DFT results

We ran DFT-LDA on the UCuSb₂ (100) surface in P4/nmm (8.6 Å thin film) and found that its γ_surf is 1.25 J/m2.
We ran HSE12s on the Nb₈Ir (110) surface in I4/mmm (20.5 Å thin film) and found that its average DOS within approximately ±0.2 eV of the Fermi level is 0.751 states/eV per atom.
When CoNi₅ in P4/mmm is calculated with DFT (PBEsol) (remark: without LO-TO splitting), the maximum zone-center phonon frequency (no LO-TO splitting) is 299 cm^-1.
When Ca substituting for Li (9-fold site) in LiP in P21/c (1 in 32) is calculated with r2SCAN meta-GGA, the a-axis lattice constant is 5.627 Å, the b lattice parameter is 4.989 Å, the unit-cell parameter c is 10.27 Å, the average distance from the dopant site to its 9 nearest neighbors is 2.939 Å and the relative change in volume per atom is 1.846 %.
We ran HSE06 hybrid DFT on ZrNiSi in Pnma and found that its average DOS within approximately ±0.4 eV of the Fermi level is 0.233 states/eV per atom.
When a neutral Sr vacancy in rock-salt SrS in Fm-3m (32-atom cell) is calculated with r2SCAN meta-GGA, the average outward displacement of the defect's nearest neighbors is 0.108 Å and the largest displacement of a host atom is 0.108 Å.
When a (110)-oriented film of Cr₃Pd₂ (thickness of about 8 Å, with substitution of the outermost Cr by Ta) is calculated with optPBE-vdW, the work function Φ is 4.75 eV.
We ran r2SCAN meta-GGA on the Hf₃Zr₂Mn (100) surface in Cmmm (9.7 Å thin film) and found that its γ_surf is 1.78 J/m2.